Computed values

| formula | space group | method | remark | result | experiment |
|---|---|---|---|---|---|
| LaMnRuO6 | P312 | r2SCAN meta-GGA | - | net moment 0.00 μB/atom | - |
| BiPO4 | No. 121 | r2SCAN meta-GGA | - | density 6.56 g/cm³; energy above competing phases 35 meV/atom; cohesive energy 4.89 eV/atom | BiPO4 (P21/m): density 6.323 g/cm³ |
| Mn3LiTe4 | No. 164 | r2SCAN meta-GGA | - | density 5.80 g/cm³; cohesive energy 3.17 eV/atom; states at Fermi level 0.40 per eV per atom | - |
| rock-salt AgBr | - | r2SCAN meta-GGA | - | density 6.44 g/cm³; energy above competing phases -146 meV/atom; cohesive energy 2.56 eV/atom | density 6.47 g/cm³ (face centered cubic), cohesive energy 119 kcal/mol (total bonding energy per mole of formula units) |
| Sn2NiMgLi4 | No. 160 | r2SCAN meta-GGA | - | bulk modulus 50 GPa | - |
| AlInEuS4 | No. 40 | r²SCAN+rVV10 | the magnetic order is undecided | largest atomic moment 6.86 μB; magnetisation 0.49 T; lead of parallel spins over the best other order 0.0 meV per magnetic atom | - |
| TaLiN2 | No. 166 | HSE06 hybrid DFT | - | calculated least direct gap 2.97 eV | - |
| NiSrNa2F6 | No. 7 | r2SCAN meta-GGA | - | density 3.93 g/cm³; energy above competing phases 27 meV/atom; cohesive energy 4.51 eV/atom | - |
| GdAg4Zn | F-43m | r2SCAN meta-GGA | - | energy of formation -0.10 eV/atom | - |
| Fe5Hf | No. 166 | r2SCAN meta-GGA | - | energy of formation -0.09 eV/atom | - |
| ordered Cs0.5Rb0.5VH3 | No. 187 | r²SCAN+rVV10 | - | largest atomic moment 1.68 μB; magnetisation 0.00 T; lead of parallel spins over the best other order -316 meV per magnetic atom | - |
| PdF4 | No. 43 | r2SCAN meta-GGA | - | density 4.84 g/cm³; cohesive energy 2.89 eV/atom | - |
| RhRbO2 | No. 194 | DFT (PBE) | - | calculated band gap 1.20 eV | - |
| GaMn2ThGe | No. 107 | r2SCAN meta-GGA | - | volume 19.0 Å³/atom | - |
| AlPtNi | No. 12 | DFT (PBE) | - | density 11.61 g/cm³; energy above competing phases -5 meV/atom; cohesive energy 5.31 eV/atom; states at Fermi level 0.41 per eV per atom | - |
| FeO2 | No. 14 | r²SCAN+U | - | density 4.46 g/cm³; energy above competing phases 209 meV/atom | - |
| ordered Rb0.5Li0.5AuS | No. 67 | HSE06 hybrid DFT | - | calculated least direct gap 2.61 eV | - |
| MgLiF3 | No. 44 | HSE06 hybrid DFT | - | calculated band gap 9.42 eV | - |
| AgRbSe | No. 194 | r²SCAN+rVV10 | - | density 5.23 g/cm³; energy above competing phases -21 meV/atom; cohesive energy 3.03 eV/atom | - |
| BeLiAs | No. 129 | HSE06 hybrid DFT | - | calculated least direct gap 1.91 eV; density 3.52 g/cm³; energy above competing phases -125 meV/atom | density 3.41 g/cm³ (ZrSiS type, single crystal) |
| Li12O7 | No. 47 | r2SCAN meta-GGA | - | density 2.06 g/cm³; energy above competing phases 63 meV/atom; cohesive energy 3.87 eV/atom | - |
| IrFe3Ti4 | No. 229 | r2SCAN meta-GGA | - | energy of formation -0.44 eV/atom | - |
| AlCu3HfLu | No. 186 | r2SCAN meta-GGA | - | volume 15.8 Å³/atom | - |
| MnGeF6 | R-3 | r²SCAN+rVV10 | - | energy of formation -2.82 eV/atom | - |
| Be4Ni3Fe | No. 123 | r2SCAN meta-GGA | - | density 6.27 g/cm³; cohesive energy 4.60 eV/atom; states at Fermi level 0.307 per eV per atom | - |
| SnIr2Sr2C | No. 71 | r2SCAN meta-GGA | - | density 8.20 g/cm³; cohesive energy 5.35 eV/atom; states at Fermi level 0.17 per eV per atom | - |
| Al3VO12H12 | No. 148 | r²SCAN+rVV10 | - | energy of formation -1.86 eV/atom | - |
| Au3KSe2 | No. 164 | HSE06 hybrid DFT | - | calculated band gap 2.26 eV | - |
| Rh4Fe | No. 87 | r2SCAN meta-GGA | - | net moment 0.00 μB/atom | - |
| MgI2O6 | No. 147 | HSE06+D3 | - | volume 13.3 Å³/atom | - |
| TiTcSi | Pnma | r2SCAN meta-GGA | - | density 6.66 g/cm³; energy above competing phases 156 meV/atom; cohesive energy 5.95 eV/atom; states at Fermi level 0.55 per eV per atom | - |
| Cs3W2I9 | R3m | r²SCAN+rVV10 | - | largest atomic moment 2.05 μB; magnetisation 0.12 T | - |